Calculated properties

Sc₂Pt₁₀SbAs in I4/mmm by DFT-LDA (remark: doubtful: it includes the strain energy of another functional's geometry) -> ΔH_mix relative to ScPt₅Sb (P4/mmm) and ScPt₅As (P4/mmm) 14.65 meV per atom